Simulation summary

H2F3⁻ etching step on Si(OH)2-O in the Si(OH)2O(SiH2O)3 ring model of SiO2, cleaving its Si-O bond in water, 3 additional explicit water molecules, 1 M etchant, associative mechanism
functional: B3LYP-D4/C-PCM
remark: this method missed its lab check
Gibbs energy rise at 25 °C (between the two points that set ωB97M-V's barrier): 55.5 kJ/mol

dissociation of adsorbed MoI2 into MoI* and I* on Si-terminated Mo5Si3(110)
functional: harmonic transition-state theory on r2SCAN+rVV10//rev-vdW-DF2
remark: the same calculation in rev-vdW-DF2 missed its lab check on barriers; the barrier may be too low, as DFT didn't follow the whole path
log10 of the forward rate constant in s⁻¹ (200 °C): -4.1
log10 of the forward rate constant in s⁻¹ (300 °C): -1.2
log10 of the forward rate constant in s⁻¹ (400 °C): 0.9
log10 of the backward rate constant in s⁻¹ (300 °C, per site at unit coverages): 4.2

ZrO2 in P42/nmc, Gd on Zr's site
functional: r2SCAN with HSE06 band edges
remark: the host's gap may be too narrow; the carriers probably lie mostly on the host's atoms; this method missed its lab check; 4f levels left out
transition level above valence band (+1/-1): 1.36 eV
transition level below conduction band (+1/-1): 4.35 eV

a-In-Ga-O (cation ratio In:Ga = 1:5), O atom (neighbours Ga at 1.79 Å (which has 4 O), In at 2.00 Å (4 O); 2.5 Å from the defect) at an O vacancy (charge +2; the missing O was bonded to 4 Ga; nearest metals Ga at 2.2 Å, Ga at 2.3 Å, Ga at 3.1 Å, Ga at 3.1 Å and Ga at 3.1 Å), 1 eV smearing, energy calibration from the experimental ZnO peak position
functional: LAK with a full core hole on r2SCAN geometries
remark: not checked against measurements; a learned potential made the glass; includes a lasting rearrangement of the glass
peak cross-section of the O K-edge absorption (1st of 4 peaks): 0.46 Mb
peak cross-section of the O K-edge absorption (2nd of 4 peaks): 0.71 Mb
peak cross-section of the O K-edge absorption (3rd of 4 peaks): 0.72 Mb
peak cross-section of the O K-edge absorption (4th of 4 peaks): 0.69 Mb

substitutional Al on an In site with added F near the amorphous HfO2/amorphous In2O3 interface, distance from interface 1 into the amorphous In2O3: 6.7 Å
functional: HSE06
remark: one site in one model; this method missed its lab check
isotropic O-17 hyperfine coupling of the atom with the most spin (charge state 0): -60.7 MHz

InP, Si_i, q = +2
functional: HSE06 (partly with r2SCAN force constants) + T-matrix
remark: not checked against measurements; the defect's scattering is probably a little low; a charged defect's resonance can depend on the cell's size
lowest resonant phonon-scattering frequency (sharp or broad, from the scattering phase shifts): 2.5 THz

a-InGaZnO4 at a low density of 5.53 g/cm³, H atom (of a hydroxyl; nearest O at 0.993 and 1.83 Å; its O has Ga at 1.90 Å (which has 5 O), Zn at 2.10 Å (4 O), Zn at 2.13 Å (4 O)) at interstitial H (charge +1; as a hydroxyl; nearest metals Ga at 2.3 Å, Zn at 2.4 Å, Zn at 2.5 Å, Zn at 2.5 Å and Ga at 2.9 Å)
functional: HSE06 on r2SCAN geometries
remark: such values missed their lab check, which had only other elements; a learned potential made the glass
quadrupole coupling C_Q of ²H: 0.213 MHz
field-gradient asymmetry η: 0.10

an extra Ni atom in amorphous Nb2O5, charge +2, mean over cells
functional: r2SCAN
remark: a learned potential made the glass
Bader charge of Ni (at the transition state of migration): 1.31 e
net spin moment (at the transition state of migration): 2 μB
distance from Ni to its nearest atom (at the transition state of migration): 1.95 Å
strain energy of the glass (at the transition state of migration): 2.28 eV

reaction of Al(C2H5)I2 with HI to form AlI3 and C2H6 in the gas phase
functional: ωB97M-V//ωB97X-D3(BJ)
remark: this method missed its lab check on activation energies
activation enthalpy at 298 K (from separated reactants, singlet path): 20.6 kJ/mol

BN in F-43m, Si on B's site, net spin 0 μB at charge +1 and 1 μB at charge 0
functional: HISS
remark: one charge is never the lowest (negative U); such values missed their lab check
vertical photoionization energy (electron release from charge 0): 1.03 eV
vertical emission energy if radiative (hole capture at charge 0): 5.62 eV

La-doped antipolar o-ZrO2 (Pbca), La on 6.25% of cation sites, 1.56% compensating and 3.12% uncompensated V_O as fractions of O sites, fully relaxed, single Zr30La2O61 SQS
functional: HSE06 on r2SCAN+rVV10 geometries
remark: not checked against measurements
computed band gap (counting any defect levels): 1.11 eV

adsorbate-free Rh(111), C atom (bonded to H, 2 C and Co; one of 3 alike) of intact adsorbed CoCp2, adsorption density 1.01 nm⁻²
functional: r2SCAN+rVV10
remark: partly dissociated, with a bond stretched by over 18%; includes a rearrangement of the slab
bond length C-H: 1.08 Å
shortest bond length C-C: 1.42 Å
longest bond length C-C: 1.43 Å
bond length C-Co: 2.00 Å
height above the adsorbate-free surface's top heavy atom: 3.7 Å

2×1-reconstructed, hydrogen-passivated silicon (001) surface under −3.0% epitaxial strain, neutral N atom on Si's site, simulation box cross-sectional area: 2.22 nm2
functional: r2SCAN+rVV10
remark: includes a rearrangement of the surface; its k-points omit Γ, so the gap may be too wide
computed gap of the thin slab with its surface states (with N in the sixth atomic layer): 0.77 eV
computed gap of the thin slab with its surface states (with N in the ninth atomic layer): 0.76 eV

Al2SiO5 layer on the (0001) surface of GaN, N atom (bonded to 1 Ge at 1.81 Å and 3 Ga at 1.98 to 2.13 Å; bonded to the added Ge; 1.5 Å into the GaN from the interface at the Ga face (0001) of GaN) at a Ga dangling bond (backed by three N) with Ge in place of the Ga (charge +2; 1.3 Å into the GaN from the interface at the Ga face (0001) of GaN) in a stack
functional: PBEsol ΔSCF on HSE06 geometries
remark: atoms' shifts narrowly missed their lab check; one small model of the interface
core-level N 1s binding-energy shift (relative to the same atom without the defect): 1.83 eV
initial-state part of the N 1s shift (relative to the same atom without the defect): 2.04 eV
final-state (screening) part of the N 1s shift (relative to the same atom without the defect): -0.21 eV

an extra Sb atom in amorphous Ti47N33O20, relaxed from the largest voids, mean over sites
functional: r2SCAN
remark: a learned potential made the glass
Bader charge of Sb (at the easiest hop's saddle): -0.95 e
Bader volume of Sb (at the easiest hop's saddle): 31.4 Å³
magnetic moment of Sb (at the easiest hop's saddle): 0 μB
distance from Sb to its nearest atom (at the easiest hop's saddle): 2.57 Å

the gas-phase protolysis GaH2(C2H5) + H2 → GaH3 + C2H6
functional: transition-state theory with Eckart tunneling on PW6B95-D3(BJ)//ωB97X-D3(BJ)
remark: the same calculation in ωB97M-V missed its lab check on rates
log10 of the rate constant in cm³ molecule⁻¹ s⁻¹ (100 °C, high-pressure limit): -29.1
log10 of the rate constant in cm³ molecule⁻¹ s⁻¹ (200 °C, high-pressure limit): -25.7
log10 of the rate constant in cm³ molecule⁻¹ s⁻¹ (300 °C, high-pressure limit): -23.4
log10 of the rate constant in cm³ molecule⁻¹ s⁻¹ (400 °C, high-pressure limit): -21.7

gaseous TaO2Br, name: bromodioxotantalum
functional: G0W0@ωB97X-D3(BJ)//ωB97X-D3(BJ)
remark: not checked against measurements
binding energy of occupied level 1 (counted from the highest, with levels of like energy grouped): 10.9 eV
binding energy of occupied level 2 (counted from the highest, with levels of like energy grouped): 11.3 eV
binding energy of occupied level 3 (counted from the highest, with levels of like energy grouped): 12.1 eV
binding energy of occupied level 4 (counted from the highest, with levels of like energy grouped): 12.3 eV
binding energy of occupied level 5 (counted from the highest, with levels of like energy grouped): 12.9 eV
binding energy of occupied level 6 (counted from the highest, with levels of like energy grouped): 13.1 eV

Mo-substitutional Mg in freestanding ML 2H-MoSe2
functional: rev-vdW-DF2
remark: such values missed their lab check
transition level above valence band (-1/-2): 1.67 eV
transition level below conduction band (-1/-2): -0.18 eV
transition level relative to the vacuum level (-1/-2): -3.86 eV

amorphous phase of In-Ga-Zn-O with 3:1:2 cation stoichiometry, In atom (bonded to 6 O; 3.50 Å from the defect) at interstitial H (charge -1; as a hydroxyl; nearest metals Ga at 2.4 Å, Ga at 2.5 Å, In at 2.6 Å, In at 2.7 Å and Zn at 3.2 Å)
functional: HSE06 on r2SCAN geometries
remark: such values missed their lab check, which had only other elements; a learned potential made the glass; it may ionize in a larger cell; metals trap two of the electrons, and in HSE06 such forms are almost never as stable as charge +1
quadrupole coupling C_Q of ¹¹⁵In: -302 MHz

polar o-ZrO2 co-doped on the cation sublattice with Si (3.12%) and Ce (3.12%), zero stress, single Zr30SiCeO64 SQS cell, homogeneous polarization switching with polar and spacer layers interchanged
functional: r2SCAN+rVV10
remark: this method missed its lab check; real films switch at far lower fields
intrinsic coercive field from the path's steepest slope (forward): 6.8 MV/cm
intrinsic coercive field from the path's steepest slope (backward): 6.6 MV/cm

4H-SiC, B_Si–S_C, 4H polytype, charge 0, spin 1/2, on the hexagonal site of C and the hexagonal site of Si, about Cs symmetry, nucleus: S with 1 B at 2.09 Å and 3 Si at 2.18 to 2.23 Å, part of the defect, 2.23 Å from the atom with the most spin
functional: HSE06
remark: the cell is far too small for this state; sensitive to the k-mesh
quadrupole coupling eQVzz/h of ³³S: 2.90 MHz
field-gradient asymmetry η: 0.56
net spin on the atom (in its Voronoi cell): 0.023 electrons
net s spin on the atom (in its PAW sphere): 0.009 electrons
net p spin on the atom (in its PAW sphere): 0.006 electrons
net d spin on the atom (in its PAW sphere): 0.002 electrons

perovskite SrTiO3 with 4 Sr replaced by Pb in a supercell of 8 formula units, one quasi-random structure, cell and atomic positions fully optimized
functional: PBEsol
remark: not checked against measurements
energy relative to 0.5 perovskite SrTiO3 + 0.5 perovskite PbTiO3: 16.3 meV per formula unit

boundary diffusion of S along the Σ5 (001) TGB in face-centered cubic Cu
functional: r2SCAN
remark: this method missed its lab check
segregation energy from its most stable site in bulk Cu (negative if bound): -0.70 eV

Au in Fm-3m, H_i–Vac_Au
functional: RPBE + defect scattering theory
residual resistivity in the dilute limit: 3.51 μΩ cm per at.%

HfZrO4 in Pc, Ta_Hf–H_i, spin-polarized, total moment 1 μB at charge state +1 and 0 μB at charge state 0, not the lowest-energy structure but a metastable one at charge state +1
functional: HSE06 + one-dimensional multiphonon theory
remark: one charge is never the lowest (negative U); a lower electronic state was found; one vibration describes it poorly; other routes probably dominate; near or past the s-wave limit, so it only shows fast capture; such values missed their lab check badly, and real capture can be far faster
direct multiphonon capture cross-section at 450 K (electron capture at charge +1): 9.1e-15 cm²

bulk solid phase of YF3 in Pnma, etch reaction YF3(s) + 2 HI(g) → YFI2(g) + 2 HF(g)
functional: rev-vdW-DF2//r2SCAN+rVV10
remark: only r2SCAN+rVV10 has a lab check's verdict
overall reaction energy per atom removed: 4.43 eV

the gas-phase dissociation YCl3(NMe3)⁺ (in loosely held pieces) → YCl2(NMe3) + Cl⁺
functional: ωB97M-V//ωB97X-D3(BJ)
remark: not checked against measurements
dissociation energy at 0 K: 9.83 eV

hexagonal La2O3 in P-3m1, N_O, spin-polarized, total moment 1 μB at charge state +4 and 2 μB at charge state +3, not the lowest-energy structure but a metastable one at charge state +4
functional: HISS
remark: may be a broken-symmetry spin state; one charge is never the lowest (negative U); such values missed their lab check
emission width at 0 K (electron capture at charge +4): 0.47 eV

m-HfO2(-111) (bare, then O exchanged for 2 Cl, 0.8/nm²), recoil ejection of HfCl from the surface, E_kick = 19.76 eV away from the surface along its normal, on HfCl as a whole incl. bridging ligands, single run, 6 Hf-O and 1 Cl-Hf anchoring bonds, Hf 2.45 Å below the topmost atom, 1.31 nm² cell, 0 K
functional: r2SCAN molecular dynamics
gain in potential energy (at 13.88 fs): 2.12 eV
gain in potential energy (at 25.47 fs): 3.98 eV
gain in potential energy (at 40.42 fs): 5.65 eV
gain in potential energy (at 56.65 fs): 7.66 eV
gain in potential energy (at 73.54 fs): 9.38 eV
gain in potential energy (at 93.47 fs): 10.50 eV

CO2 adsorbed on Al-terminated D023-ZrAl3(110)
functional: rev-vdW-DF2
shortest bond from adsorbate O to surface Al: 1.86 Å
shortest bond from adsorbate C to surface Al: 2.37 Å
shortest bond from adsorbate C to surface Zr: 2.47 Å
O-C bond length within the adsorbate: 1.31 Å

the aqueous cleavage of the Ge-Si bond of GeH2(SiH3)-SiH3 (a cluster model of SiGe) by OH⁻, 2 further explicit waters, etchant at 1 mol/L, direct path with no adduct
functional: B3LYP-D4/C-PCM
remark: this method missed its lab check; ωB97M-V's barriers for Ge and SiGe are far above those from measured etch rates
Gibbs energy rise at 25 °C (between the two points that set ωB97M-V's barrier): 104.2 kJ/mol

(2×1)-O on W(110), 0.5 ML, threefold hollow adsorption, band of the symmetric N-C stretch of CH3 bonded to N (one mode per cell) at the reacting site after the step SiMe3(NMe2) → SiMe3* + NMe2*, computational cell 1.1 nm² in area
functional: PBEsol
remark: the product may have lower forms
mean length of the stretching bonds: 1.465 Å